Calculated properties

trigonal AlSb [P3m1, No. 156], substitutional Pb on the Al site (Pb_Al), 1/18 substitution / DFT-HSE06 / max. atomic spin moment ms: 0.098 μB
CrTi3ZrN5 [I4mm] / DFT-HSE06 / max. atomic spin moment ms: 2.415 μB